Compound & System & Functional & Remark & Result \\
\hline
amorphous Si–N–O (40 at.% Si, 40 at.% N and 20 at.% O) & interstitial Mg atom (Mg_i), mean over sites, Fermi level at the valence band's top, against hcp Mg & r2SCAN meta-GGA & the same calculation in HSE06 failed its lab check in oxides; a learned potential made the glass & defect formation energy E_f in the +2 charge state -3.16 eV; defect formation energy E_f in the +1 charge state -1.23 eV; defect formation energy E_f in the 0 charge state 0.85 eV \\
amorphous Si0.13Se0.87 & - & r2SCAN+rVV10 & a learned potential made the glass & clamped-ion relative permittivity 6.18; static dielectric constant (electronic + ionic) 7.49 \\
amorphous Sb53Se47 & - & r2SCAN+rVV10 & a learned potential made the glass & clamped-ion relative permittivity 15.6; static dielectric constant (electronic + ionic) 39.5 \\
amorphous As0.37Se0.24S0.39 & - & r2SCAN+rVV10 & a learned potential made the glass & constant-volume specific heat (harmonic approximation, 100 K) 0.257 J g⁻¹ K⁻¹; constant-volume specific heat (harmonic approximation, 150 K) 0.320 J g⁻¹ K⁻¹; constant-volume specific heat (harmonic approximation, 200 K) 0.355 J g⁻¹ K⁻¹; constant-volume specific heat (harmonic approximation, 250 K) 0.375 J g⁻¹ K⁻¹; constant-volume specific heat (harmonic approximation, 300 K) 0.388 J g⁻¹ K⁻¹; constant-volume specific heat (harmonic approximation, 400 K) 0.402 J g⁻¹ K⁻¹ \\